First-principles data

CuAl31As31I(11-20) in R3m by DFT-r2SCAN → γ_surf 0.79 J/m^2
CeThO4(10-14) in P-3m1 by r2SCAN+rVV10 → γ_surf 1.62 J/m^2
thallous tungstate(0001) in P-3m1, same facet, different termination by r2SCAN+rVV10 (remark: may be polar) → γ_surf 0.48 J/m^2
Ti4NbOs(110) in C2/m by DFT-r2SCAN → γ_surf 2.20 J/m^2
Hf3GeO8(112) in I-42m by DFT-r2SCAN → γ_surf 1.55 J/m^2
PtOsP8F24 in R3m, (02-21) surface by r2SCAN+rVV10 → γ_surf 0.10 J/m^2
Co3CuAl4(321) in Im-3m by DFT-r2SCAN → γ_surf 2.22 J/m^2
Na2TaNbTe4(120) in Pmmn by r2SCAN+rVV10 (remark: perhaps lowered by a distortion) → γ_surf 0.69 J/m^2